Simulation summary

[PBEsol] tetragonal AgIn₂AsTe₂ (space group #119): VRH shear modulus G = 16.99 GPa, E_VRH = 45.59 GPa, elastic tensor component C11 = 74.72 GPa, elastic tensor component C12 = 27.84 GPa, elastic tensor component C13 = 40.76 GPa, elastic tensor component C33 = 63.62 GPa
[HSE06+D3(BJ)] BeZnS2 (space group P-4m2), at 3 GPa: calculated electronic band gap = 3.99 eV